Computed values

Within r²SCAN, V4C2AsS (P-6m2) is found to have a V/N of 11.5 Å3/atom. Within r²SCAN, TiSc2B6 (P6/mmm) is found to have a V/N of 9.5 Å3/atom.